Computed values

[HSE] zinc-blende ZnSe [F-43m], interstitial Mg, with the pure elements as reservoirs (remark: a lower state may be missing; not checked against measurements): midgap formation energy = 0.37 eV, equilibrium charge state for a mid-gap Fermi level = 2 e, formation energy E_f of the defect with charge +2 for a Fermi level at the top of the valence band = -2.05 eV
[rev-vdW-DF2 with HSE06 band edges] GaAl7N8 [Cm], interstitial Zn, an ordered alloy, with the pure elements as reservoirs (remark: a lower state may be missing; not checked against measurements): midgap formation energy = 5.98 eV, equilibrium charge state for a mid-gap Fermi level = 2 e